Q: What does GGA-PBEsol give for Ga on the In site (Ga_In) in AgInMg2Se4 [I-42m] (1 out of 5)?
A: The substitution energy is -0.1 eV.

Task: estimate the MACE-MPA-0 (machine-learned potential) result for Sb on the Te site (Sb_Te) (site 2 of 5) in Cd2Pb5Se2Te5 [Cm] (1 out of 15).
Answer: substitution energy 1.1 eV

Task: estimate the HSE result for Ag on the Ru site (Ag_Ru) in B3Ru2 [P6_3/mmc] (1 out of 16).
Answer: substitution energy 4.9 eV

Q: What does WC give for Pt on the Na site (Pt_Na) in Ag2BiBr6Na [R3] (1 out of 4) (remark: doubtful: it includes the strain energy of another functional's geometry)?
A: The substitution energy is 4.8 eV.

Task: estimate the rVV10 result for Cl on the S site (Cl_S) (site 6 of 6) in Mo3ReS6Te2 [P1] (1 out of 12).
Answer: substitution energy 0.6 eV

Q: What does r²SCAN give for Co on the Fe site (Co_Fe) in FeV3 [Pm-3n] (1 out of 8)?
A: The substitution energy is -0.5 eV.

Task: estimate the HSE result for Sb on the Se site (Sb_Se) in AgBaS2SeY [Cmcm] (1 out of 6) (remark: doubtful: it includes the strain energy of another functional's geometry).
Answer: substitution energy 3.3 eV

Task: estimate the HSE result for La substituting for Sr in Sr3Ni4Sb4 [I-42m] (1 in 9) (remark: doubtful: it includes the strain energy of another functional's geometry).
Answer: substitution energy -0.5 eV

Task: estimate the r²SCAN+rVV10 result for C substituting for N in Ti4InGeN2 [P-6m2] (1 in 8).
Answer: substitution energy 1.5 eV

Q: What does r²SCAN+rVV10 give for Mo substituting for Cr in CrAl3 [I4/mmm] (1 in 8)?
A: The substitution energy is -0.4 eV.

Task: estimate the MACE-MPA-0 (machine-learned potential) result for Al on the Mg site (Al_Mg) (next to 3 Ir and 5 Rh) in IrMg4Rh3 [R-3m] (1 out of 16).
Answer: substitution energy -1.8 eV

Q: What does GGA-PBEsol give for Y on the La site (Y_La) (12-fold site) in Ag2La5Sn [I4/mcm] (1 out of 20)?
A: The substitution energy is 0.0 eV.

Q: What does SG4 give for Pb on the Nb site (Pb_Nb) in Mg4N8Nb3Zr [R-3m] (1 out of 6) (remark: doubtful: it includes the strain energy of another functional's geometry)?
A: The substitution energy is 6.5 eV.

Q: What does SevenNet-l3i5 (machine-learned potential) give for Er on the Ti site (Er_Ti) in barium titanate (BaTiO3) [Amm2] (1 out of 8)?
A: The substitution energy is 0.9 eV.

Q: What does MACE-MPA-0 (machine-learned potential) give for Mg on the In site (Mg_In) (4-fold site) in In7Ni3 [Im-3m] (1 out of 28)?
A: The substitution energy is -0.2 eV.

Task: estimate the r²SCAN result for S on the As site (S_As) in chalcopyrite cadmium tin arsenide [I-42d] (1 out of 20) (remark: doubtful).
Answer: substitution energy -0.2 eV

Q: What does r²SCAN give for As on the S site (As_S) in GeSSc2 [R-3m] (1 out of 7) (remark: doubtful)?
A: The substitution energy is 1.5 eV.

Task: estimate the r²SCAN+D3(BJ) result for Br on the Se site (Br_Se) (site 1 of 2) in AlGaMgSe2Te2 [P1] (1 out of 10) (remark: doubtful: it includes the strain energy of another functional's geometry).
Answer: substitution energy 0.9 eV

Q: What does HSE give for Rh on the Ti site (Rh_Ti) in Cu3Au-type Ir3Ti (1 out of 8) (remark: doubtful: it includes the strain energy of another functional's geometry)?
A: The substitution energy is 3.9 eV.

Q: What does GGA-PBEsol give for Sn substituting for In in Y6RuIn2 [P31m] (1 in 6)?
A: The substitution energy is -0.9 eV.

Q: What does r²SCAN give for O on the Cl site (O_Cl) (next to 2 Mn) in Cl4Fr2Mn [I4/mmm] (1 out of 16) (remark: doubtful: it includes the strain energy of another functional's geometry)?
A: The substitution energy is 0.9 eV.

Task: estimate the SevenNet-0 (machine-learned potential) result for As on the Nb site (As_Nb) in lanthanum niobate (LaNbO4) [I4_1/a] (1 out of 10).
Answer: substitution energy 4.4 eV

Task: estimate the AM05 result for Mg on the Na site (Mg_Na) in CrLi2NaO4 [I-42m] (1 out of 4) (remark: doubtful: it includes the strain energy of another functional's geometry).
Answer: substitution energy -0.3 eV

Task: estimate the GGA-PBEsol result for Cd on the Mg site (Cd_Mg) in In2MgPo4 [I-4] (1 out of 5).
Answer: substitution energy 0.6 eV